DFT results

According to r2SCAN+SOC, indium substituting for yttrium in tetragonal YZrN2 [P4/mmm] (1 in 8) has a substitution energy of 4.59 eV.
At the hybrid DFT (HSE06) level, silver substituting for silicon in chalcopyrite MgSiAs2 [I-42d] (1 in 16) shows a substitution energy of 3.15 eV.